Simulation summary

DFT-r2SCAN run on amorphous InGaZnO4 of low density (5.53 g/cm³), O atom (bonded to 1 Ga and 2 Zn; 2.49 Å from the defect) at an O vacancy holding two H (charge 0; as two H on metals; the missing O was bonded to 2 In and 2 Zn; nearest metals In at 2.0 Å, Zn at 2.2 Å, In at 2.3 Å, Zn at 2.5 Å and Zn at 3.5 Å) (remark: such values missed their lab check; a learned potential made the glass) finished: ¹⁷O NMR quadrupolar coupling parameter C_Q = 5.22 MHz, EFG asymmetry parameter η = 0.36
r²SCAN+rVV10 run on amorphous SiO2 with 4.1 OH/nm², reaction O-[C3H9Si]* + CoCp2 → O-Co(C5H5)* + [C3H9Si]C5H5 (CoCp2 = bis(cyclopentadienyl)cobalt) at a full inhibitor layer of (dimethylamino)trimethylsilane (bound by SiMe3(NMe2) + H* → SiC3H9* + C2H7N; 2.8 per nm²), less one molecule per cell,, supercell area of 1.45 nm² (remark: not checked against measurements; a structure isn't fully relaxed; from a constrained structure, not a true saddle; one patch of a glass that a learned potential made; the slab has a lower form) finished: transition-state energy relative to the separated reactants = 2.52 eV, activation barrier relative to the adsorbed state = 3.24 eV